Computed values

Compound  Space group  System  Theory  Strain energy Es [meV per atom]  Direction-averaged in-plane stress σip (positive for tension) [GPa]
Mg5ZnO6  R32, #155  (0001) in-plane biaxial strain of +1%  GGA-PBEsol  1.548  2.385